Calculated properties

crystal  space group  method  plasma frequency ωp [eV]  rms band velocity at the Fermi level [×10⁵ m/s]  resistivity–mean free path product (ρλ) [×10⁻¹⁶ Ω m²]  lowest free-carrier plasma energy [eV]  plasma frequency along the direction where it is highest [eV]  resistivity × MFP along the best axis [×10⁻¹⁶ Ω m²]
Eu2RhPdGa4  #38  r2SCAN  3.83  3.88  15.0  3.47  4.22  11.9